Simulation summary

## Mg2CrRh5B2 in P4/mbm
r2SCAN results
remark: not the ground state
lattice constant a: 9.388 Å
lattice constant c: 2.901 Å

## ZrTe₂ in C2/m
r²SCAN+D3(BJ) results
density of states within about 0.4 eV of the Fermi level: 0.243 states/eV per atom

## CaAgBi in P6₃mc
HSEsol results
remark: doubtful: the gap is so narrow that the bands may be crossed or inverted
theoretical smallest direct gap: 0.148 eV

## TaW2MoAs6 in Cm, neutral W vacancy (8-fold site), 30-atom cell, from the pure elements
PET-MAD-S 1.6 (machine-learned potential) results
formation energy: 2.26 eV

## ordered Na₀.₈₇₅Li₀.₁₂₅O in C2/m
SevenNet-l3i5 (machine-learned potential) results
bulk modulus: 46 GPa

## RhCo₂Pt in I4̄m2
PBEsol results
lowest optical phonon at the zone centre (negative if imaginary): 149.7 cm⁻¹

## Mg₂AgGaS₄ in I4̄2m
RS-DDH results
onset of strong absorption (10 per μm): 4.482 eV
reflectance at 589 nm: 14.20 %
refractive index at 589 nm: 2.209
extinction coefficient at 589 nm: 0.000
refractive index at 193 nm: 2.648
extinction coefficient at 193 nm: 0.847

## hexagonal InGaO₃, substitutional P impurity at the Ga site, 1 out of 6
r2SCAN results
lattice constant a: 3.362 Å
lattice constant c: 11.99 Å
mean distance from the doped site to its 5 nearest neighbours: 1.678 Å
change in volume per atom: 1.329 %

## Ni₂CuIn in I4̄m2, neutral In-site vacancy, 32-atom cell, μi = μi(pure element)
HSE06 results
remark: doubtful: it includes the strain energy of another functional's geometry
formation energy: 2.50 eV

## Nb₂WMo₈ in C2/m, (110) slab, 9.3 Å thin film
r2SCAN results
density of states within about 0.2 eV of the Fermi level: 0.805 states/eV per atom

## Ti₂Ir₂NiCuAl₂ in P4̄m2, neutral Ni on the Al site, supercell size: 32 atoms
r2SCAN results
density of states within about 0.4 eV of the Fermi level: 0.705 states/eV per atom

## ordered Sn₀.₁₂₅Ge₀.₈₁₂₅Si₀.₀₆₂₅ in Cm
PBEsol results
remark: doubtful: it relaxed to a cell whose proportions differ from the given one's by over 8%
density of states within about 0.4 eV of the Fermi level: 0.068 states/eV per atom